DFT results

With MACE-MPA-0 (machine-learned potential), we obtain for PdPt2Zn3Zr3 (P-62m, hexagonal) (remark: without LO-TO splitting) a highest optical phonon frequency at Γ of 186 cm^-1.

Calculations on AlFe3InSi3 (P-1, triclinic) with SevenNet-0 (machine-learned potential) yield a cell volume per atom of 13.1 Å³ per atom.

With PBEsol, we obtain for a neutral Ca vacancy in CaVB4 (P6/mmm) (24-atom cell) a density of states N(E) averaged over approximately E_F ± 0.4 eV of 0.276 states/eV per atom.

With PET-OMat-S (machine-learned potential), we obtain for Au4Cu (I4/m, tetragonal) a formation energy per atom of -0.02 eV atom⁻¹.

With HLE17, we obtain for the (100) surface of Cs3FH2 (I4/mmm, tetragonal) (film 6.5 angstroms in thickness) a CBM depth below vacuum of 1.21 eV.

With HSE06, we obtain for the (11-20) surface of ordered In0.5Al0.5As (P3m1, trigonal) (film 16.6 angstroms in thickness) a surface energy σ of 0.53 J/m^2.

Calculations on the (10-10) surface of BaIr (P63/mmc) (11.3 Å film) with r²SCAN (remark: doubtful: the cells may differ in a second way, such as a distortion that only some of them made, so their differences needn't come from the stated change) yield a work function Φ of 2.89 eV.

With AM05, we obtain for a slab cut parallel to the (001) plane of NbNi2 (roughly 11 angstroms thick, using the ordered phase's crystallographic axes, outermost niobium atoms replaced by tungsten) a density of states N(E) averaged over approximately E_F ± 0.2 eV of 0.824 states/eV per atom.

Calculations on the (10-10) surface of CdMgS3Zn (P63mc, hexagonal) (film 10.3 angstroms in thickness) with EV93 yield a CBM depth below vacuum of 3.45 eV.

Calculations on the (100) surface of Hf4Rh3Ru (I4/mmm, tetragonal) (film 9.0 angstroms in thickness) with HSE06 yield a calculated E_gap of 0.00 eV.

Calculations on the (010) surface of EuIrSn2 (Cmcm, orthorhombic) (film 5.5 angstroms in thickness) with PBEsol yield an average distance from each atom to its closest neighbor of 2.845 Å, a film thickness (nucleus to nucleus) of 3.596 Å and a shortest interatomic distance d_min of 2.745 Å.

With r²SCAN+rVV10, we obtain for a neutral Se-on-S antisite (site 2 of 3) in Ta2W2S3Se5 (P3m1) (36-atom cell) a density of states N(E) averaged over approximately E_F ± 0.4 eV of 0.328 states/eV per atom.